First-principles data

## H-LaBO₃(010) surface [P2₁/m], 7.7 Å thick film
PBE+D4 results
ionization energy: 6.2 eV

## 1T-SnSSe, atomically thin sheet, 4-layer stack
DFT-LDA results
remark: doubtful
ionization energy: 5.8 eV